gaseous CaCl, name: calcium monochloride by ωB97M-V//ωB97X-D3(BJ) => Ca 4s AO contribution to the ionized MO (vertical ionization) 85 %, contribution from outside the free atoms' occupied shells to the orbital emptied by vertical ionisation 10 %, RMS radius of the orbital vacated by vertical ionization 2.2 Å